DFT results

We ran a symmetry test for piezoelectricity on α-MnMoO4 (C2/m) and found that its largest ratio of the squared effective piezoelectric coefficient e31,f to the absolute permittivity is 0.0 GPa, its hydrostatic piezoelectric coefficient d_h is 0.0 pC/N, its largest shear piezoelectric strain constant is 0.0 pC/N and its k²_max (thickness-shear mode) is 0.0 %.

When LaMoO3 (Pnma) is calculated with a symmetry test for piezoelectricity, the largest ratio of the squared effective piezoelectric coefficient e31,f to the absolute permittivity is 0.0 GPa, the hydrostatic piezoelectric coefficient d_h is 0.0 pC/N, the largest shear piezoelectric strain constant is 0.0 pC/N and the k²_max (thickness-shear mode) is 0.0 %.